- non-crystalline Ge–As–Sb–Te (15 at.% Ge, 17 at.% As, 5 at.% Sb and 63 at.% Te): DFT-r2SCAN (remark: a learned potential made the glass) static relative permittivity ε_r 26.4
- non-crystalline Si-Mg-O-N (cation ratio Si:Mg = 77:23, N/(N+O) = 0.32): DFT-r2SCAN (remark: a learned potential made the glass) static relative permittivity ε_r 6.80
- amorphous Hf54La24Zr12Si10 oxide: DFT-r2SCAN (remark: a learned potential made the glass) static relative permittivity ε_r 19.8
- non-crystalline SiN (2.971 g/cm3): DFT-r2SCAN (remark: a learned potential made the glass) static relative permittivity ε_r 10.4
- amorphous Hf56Si44 oxide: DFT-r2SCAN (remark: a learned potential made the glass) static relative permittivity ε_r 10.1
- amorphous Si69La12Ca10Li9 oxide: DFT-r2SCAN (remark: a learned potential made the glass) static relative permittivity ε_r 7.07
- non-crystalline SnAlInOx (Sn:Al:In = 44:32:24): DFT-r2SCAN (remark: a learned potential made the glass) static relative permittivity ε_r 13.7
- non-crystalline AlHfZrOx (Al:Hf:Zr = 66:23:11): DFT-r2SCAN (remark: a learned potential made the glass) static relative permittivity ε_r 12.1
- non-crystalline BAlZrOx (B:Al:Zr = 65:18:17): DFT-r2SCAN (remark: a learned potential made the glass) static relative permittivity ε_r 7.16
- amorphous Hf59Si41 oxide: DFT-r2SCAN (remark: a learned potential made the glass) static relative permittivity ε_r 11.5
- amorphous In45Sn35Zn20 oxide: DFT-r2SCAN (remark: a learned potential made the glass) static relative permittivity ε_r 15.1
- amorphous Ta75Hf10Zr8Ti7 oxide: DFT-r2SCAN (remark: a learned potential made the glass) static relative permittivity ε_r 19.7
- non-crystalline AlMgBOx (Al:Mg:B = 68:25:7): DFT-r2SCAN (remark: a learned potential made the glass) static relative permittivity ε_r 8.36
- non-crystalline Ge–As–Sb–Se (5 at.% Ge, 24 at.% As, 5 at.% Sb and 66 at.% Se): DFT-r2SCAN (remark: a learned potential made the glass) static relative permittivity ε_r 10.9
- non-crystalline Ge–As–Sb–Te (37 at.% Ge, 28 at.% As, 5 at.% Sb and 30 at.% Te): DFT-r2SCAN (remark: a learned potential made the glass) static relative permittivity ε_r 28.0
- non-crystalline TaZrOx (Ta:Zr = 62:38): DFT-r2SCAN (remark: a learned potential made the glass) static relative permittivity ε_r 20.9
- non-crystalline Sb–Te–S (24 at.% Sb, 18 at.% Te and 58 at.% S): DFT-r2SCAN (remark: a learned potential made the glass) static relative permittivity ε_r 19.2
- non-crystalline ZnInWOx (Zn:In:W = 57:30:13): DFT-r2SCAN (remark: a learned potential made the glass) static relative permittivity ε_r 16.8
- non-crystalline Ge–Te–Se (48 at.% Ge, 29 at.% Te and 23 at.% Se): DFT-r2SCAN (remark: a learned potential made the glass) static relative permittivity ε_r 26.3
- amorphous Hf53Y47 oxynitride with 10% N: DFT-r2SCAN (remark: a learned potential made the glass) static relative permittivity ε_r 20.3
- non-crystalline SiSrBOx (Si:Sr:B = 71:20:9): DFT-r2SCAN (remark: a learned potential made the glass) static relative permittivity ε_r 5.51
- non-crystalline HfYLaSiOx (Hf:Y:La:Si = 31:29:26:14): DFT-r2SCAN (remark: a learned potential made the glass) static relative permittivity ε_r 19.0
- amorphous Hf88Ta7Si5 oxide: DFT-r2SCAN (remark: a learned potential made the glass) static relative permittivity ε_r 18.7
- amorphous In75W20Sn5 oxide: DFT-r2SCAN (remark: a learned potential made the glass) static relative permittivity ε_r 18.1
- non-crystalline Ge–Si–Se (31 at.% Ge, 38 at.% Si and 31 at.% Se): DFT-r2SCAN (remark: a learned potential made the glass) static relative permittivity ε_r 14.7
- non-crystalline Si–As–S (42 at.% Si, 22 at.% As and 36 at.% S): DFT-r2SCAN (remark: a learned potential made the glass) static relative permittivity ε_r 8.24
- non-crystalline SiNaBaOx (Si:Na:Ba = 58:30:12): DFT-r2SCAN (remark: a learned potential made the glass) static relative permittivity ε_r 7.02
- non-crystalline InGaSiOx (In:Ga:Si = 71:19:10): DFT-r2SCAN (remark: a learned potential made the glass) static relative permittivity ε_r 13.5
- non-crystalline HfAlTiZrOx (Hf:Al:Ti:Zr = 57:31:6:6): DFT-r2SCAN (remark: a learned potential made the glass) static relative permittivity ε_r 16.9
- non-crystalline silicon germanium aluminum oxide (Ge/(Si+Ge+Al) = 0.12, Al/(Si+Ge+Al) = 0.06): DFT-r2SCAN (remark: a learned potential made the glass) static relative permittivity ε_r 4.05
- non-crystalline As–Sb–Se (20 at.% As, 35 at.% Sb and 45 at.% Se): DFT-r2SCAN (remark: a learned potential made the glass) static relative permittivity ε_r 23.7
- non-crystalline hafnium scandium oxide (Sc/(Hf+Sc) = 0.18): DFT-r2SCAN (remark: a learned potential made the glass) static relative permittivity ε_r 19.2